Computed values

Within HSE06 on r2SCAN+rVV10 geometries, m-Hf0.5Zr0.5O2 (space group P21/c) with substitutional Al at 3.12% and Gd at 3.12% of cation sites plus charge-compensating vacancies at 1.56% of O sites (fully relaxed, single Hf15Zr15AlGdO63 SQS) (remark: not checked against measurements; 4f levels left out) is found to have a shift of the highest occupied level from its position in the polar Pca2_1 phase, using anion alignment of -0.03 eV and a ΔE_C relative to the polar Pca21 phase (aligned at the anions) of 0.10 eV.